DFT results

Calculations on Ru2GaAl in Fm-3m with r²SCAN yield an imaginary part of the interband dielectric function at 3 eV of 12 and an imaginary part of the interband dielectric function at 5 eV of 5.4.
With r²SCAN, we obtain for BiPtPd₆ in P4/mmm, no. 123 an incompressibility of 172 GPa.
Calculations on GaSiSe₃ in C2/m, no. 12 with r²SCAN+rVV10 yield an E_form of -0.50 eV per atom.
Calculations on PtTaTe₂ in P2₁/c, no. 14 with r²SCAN+rVV10 yield a platinum 5d occupation number per atom of 8.8, a platinum 5d band centre (filled states only, Fermi level at zero) of -4.42 eV, a tantalum 5d occupation number per atom of 4.1, a tantalum 5d band centre (filled states only, Fermi level at zero) of -3.04 eV, a tellurium 5s occupation number per atom of 1.8 and a tellurium 5s band centre (filled states only, Fermi level at zero) of -12.03 eV.